Calculations on BHCl2 adsorbed on Mo(110) with RPBE//rev-vdW-DF2 (remark: the same calculation in rev-vdW-DF2 missed its lab check on binding energies) yield a harmonic free energy of adsorption at 10 Pa (200 °C) of -0.14 eV, a harmonic free energy of adsorption at 10 Pa (300 °C) of 0.12 eV and a harmonic free energy of adsorption at 10 Pa (400 °C) of 0.38 eV. With optB88-vdW//rev-vdW-DF2, we obtain for adsorbed Al(CH3)F2 on Rh(211) (remark: the same calculation in rev-vdW-DF2 missed its lab check on binding energies; some starts fell apart, so it may be short-lived) a harmonic free energy of adsorption at 10 Pa (200 °C) of -0.59 eV, a harmonic free energy of adsorption at 10 Pa (300 °C) of -0.33 eV and a harmonic free energy of adsorption at 10 Pa (400 °C) of -0.08 eV. With r²SCAN+rVV10//rev-vdW-DF2, we obtain for NHNH adsorbed on Ru(10-15) (remark: the same calculation in rev-vdW-DF2 missed its lab check on binding energies) a harmonic free energy of adsorption at 10 Pa (200 °C) of -2.14 eV, a harmonic free energy of adsorption at 10 Pa (300 °C) of -1.86 eV and a harmonic free energy of adsorption at 10 Pa (400 °C) of -1.60 eV. With optB88-vdW//rev-vdW-DF2, we obtain for the SiFI3 adsorbate on a Mo/Si-terminated (110) slab of tetragonal MoSi2 (remark: the same calculation in rev-vdW-DF2 missed its lab check on binding energies) a harmonic free energy of adsorption at 10 Pa (200 °C) of -1.77 eV, a harmonic free energy of adsorption at 10 Pa (300 °C) of -1.50 eV and a harmonic free energy of adsorption at 10 Pa (400 °C) of -1.23 eV.